ScIn3O6 (Pcca) / r²SCAN / cell volume per atom 13 Å³/atom
monoclinic Ga4VO8 (C2/m) / r²SCAN+DMFT on the frontier bands at 600 K, paramagnetic / calculated paramagnetic-state energy gap from dynamical mean-field theory applied to the frontier bands 2.6 eV / long-lived μ_loc (DMFT, frontier bands) 1 μ_B
Co3Ge (Fm-3m) / r²SCAN / cell volume per atom 11 Å³/atom
tetragonal Fe4Al5 (P4/m) / r²SCAN / energy gain of the most stable altermagnetic configuration over the lowest non-altermagnetic one -8.3 meV per magnetic atom
rhombohedral BaIn2RuO6 (R3) / r²SCAN / ρ 7.05 g cm⁻³ / E_hull (compound itself excluded from the hull) 57 meV per atom / cohesive energy 4.91 eV per atom / electronic density of states at the Fermi level N(EF) 0.10 per eV per atom
orthorhombic CaMoO3 (Imma) / r²SCAN+rVV10 / highest magnetic moment on any atom 0.85 μ_B / volume magnetization μ0M 0.00 T / absolute value of the spin polarization at EF 0.00 % / ferromagnetic stabilization energy relative to the lowest competing magnetic order -103.9 meV per magnetic atom
tetragonal CaBe4CN2(102) surface (P4/mmm) / r²SCAN / E_surf 1.3 J/m2
YFe2Ge2 (I4/mmm), (102) surface / r²SCAN / E_surf 1.4 J/m2
TaNb2C3 (P63/mcm) / r²SCAN / cell volume per atom 11 Å³/atom
TlFeO(CO3) (P21212) / r²SCAN+U / magnetic moment 0.0 μB per atom
monoclinic Cr5ZnN2 (C2/m) / r²SCAN / cell volume per atom 12 Å³/atom
orthorhombic MgSc2O4 (Cmc21) / r²SCAN / magnetic moment 0.0 μB per atom
GaMo3N5 (Cm) / r²SCAN (remark: the magnetic order is undecided) / magnetic moment 0.0 μB per atom
orthorhombic W5Mo (Cmmm) / r²SCAN / ρ 17.71 g cm⁻³ / E_hull (compound itself excluded from the hull) 8 meV per atom / cohesive energy 7.57 eV per atom / electronic density of states at the Fermi level N(EF) 0.39 per eV per atom
hexagonal TiP3N6 (P-62c) / r²SCAN+rVV10 / formation energy from the elements -0.5 eV per atom
hexagonal Nb2Fe3Cu (P63/mmc) / r²SCAN / highest magnetic moment on any atom 2.39 μ_B / volume magnetization μ0M 0.00 T / absolute value of the spin polarization at EF 0.00 % / ferromagnetic stabilization energy relative to the lowest competing magnetic order -93.4 meV per magnetic atom